Computed values

| crystal | space group | system | method | E_vac − EF [eV] |
|---|---|---|---|---|
| Fe1 Ni2 Pt1 (110) surface | Pmmm, orthorhombic | 6.3 Å slab | LDA | 5.41 |
| C1 Mo3 P2 (10-10) surface | R32, rhombohedral | 4.7 Å slab | r2SCAN | 4.32 |
| As1 Co2 Sb1 (010) surface | Cm, monoclinic | 11.0 Å slab | LDA | 4.99 |
| Ge1 Mn3 (0001) surface | P6₃/mmc, hexagonal | 8.3 Å slab | PBE | 4.54 |